Calculated properties

Q: What does r2SCAN+SOC give for holes in Se1 Te1 (P1, No. 1) (remark: The undoped crystal's own electrons and holes change the coefficient by 10 μV/K or more up to 10¹⁸ per cm³ at 600 K and up to 10¹⁹ at 900 K, and the second set's often at heavier doping and lower temperature too. Those values hang on the gap, and on giving electrons and holes the same relaxation time. r2SCAN usually makes a gap too narrow. HSE06 gives these bands a gap of 0.86 eV)?
A: The maximum power factor per unit relaxation time (PF/τ) at 300 K is 29 ×10¹⁰ W/(m K² s), the maximum power factor per unit relaxation time (PF/τ) at 600 K is 72 ×10¹⁰ W/(m K² s) and the maximum power factor per unit relaxation time (PF/τ) at 900 K is 110 ×10¹⁰ W/(m K² s).

Task: estimate the HSE06+SOC result for electrons in H6 K2 O6 Pb1 (R-3, No. 148).
Answer: maximum power factor per unit relaxation time (PF/τ) at 300 K 2.9 ×10¹⁰ W/(m K² s), maximum power factor per unit relaxation time (PF/τ) at 600 K 7.9 ×10¹⁰ W/(m K² s) and maximum power factor per unit relaxation time (PF/τ) at 900 K 14 ×10¹⁰ W/(m K² s)

Q: What does r2SCAN+SOC give for holes in rhabdophane-type LaPO4 (remark: The holes are so heavy that they may hop rather than move in bands, which the calculation assumes)?
A: The maximum power factor per unit relaxation time (PF/τ) at 300 K is 8.2 ×10¹⁰ W/(m K² s), the maximum power factor per unit relaxation time (PF/τ) at 600 K is 9.9 ×10¹⁰ W/(m K² s) and the maximum power factor per unit relaxation time (PF/τ) at 900 K is 11 ×10¹⁰ W/(m K² s).

Task: estimate the HSE06+SOC result for electrons in Dion–Jacobson layered perovskite CsBa2Nb3O10.
Answer: maximum power factor per unit relaxation time (PF/τ) at 300 K 3.8 ×10¹⁰ W/(m K² s), maximum power factor per unit relaxation time (PF/τ) at 600 K 7.3 ×10¹⁰ W/(m K² s) and maximum power factor per unit relaxation time (PF/τ) at 900 K 11 ×10¹⁰ W/(m K² s)

Task: estimate the HSE06+SOC result for electrons in Ba1 Bi1 O5 V1 (P-1, No. 2).
Answer: maximum power factor per unit relaxation time (PF/τ) at 300 K 10 ×10¹⁰ W/(m K² s), maximum power factor per unit relaxation time (PF/τ) at 600 K 15 ×10¹⁰ W/(m K² s) and maximum power factor per unit relaxation time (PF/τ) at 900 K 15 ×10¹⁰ W/(m K² s)

Q: What does HSE06+SOC give for holes in ordered Ga0.25Al0.75Sb (P-43m, No. 215)?
A: The maximum power factor per unit relaxation time (PF/τ) at 300 K is 5.1 ×10¹⁰ W/(m K² s), the maximum power factor per unit relaxation time (PF/τ) at 600 K is 16 ×10¹⁰ W/(m K² s) and the maximum power factor per unit relaxation time (PF/τ) at 900 K is 33 ×10¹⁰ W/(m K² s).

Q: What does r2SCAN+SOC give for electrons in Be1 Te2 Zn1 (I-42d, No. 122)?
A: The maximum power factor per unit relaxation time (PF/τ) at 300 K is 16 ×10¹⁰ W/(m K² s), the maximum power factor per unit relaxation time (PF/τ) at 600 K is 57 ×10¹⁰ W/(m K² s) and the maximum power factor per unit relaxation time (PF/τ) at 900 K is 110 ×10¹⁰ W/(m K² s).

Q: What does HSE06+SOC give for holes in As1 Sb1 Te3 (C2/m, No. 12)?
A: The maximum power factor per unit relaxation time (PF/τ) at 300 K is 14 ×10¹⁰ W/(m K² s), the maximum power factor per unit relaxation time (PF/τ) at 600 K is 33 ×10¹⁰ W/(m K² s) and the maximum power factor per unit relaxation time (PF/τ) at 900 K is 53 ×10¹⁰ W/(m K² s).